Ba1 Co1 F6 [R$\bar{3}$m], (11$\bar{2}$0) face, slab thickness = 10.9 Å
functional: PBEsol
net magnetic moment: 0.12 μB/atom

Al1 Cu1 Fe1 [P4/nmm]
functional: rVV10
net magnetic moment: 0.65 μB/atom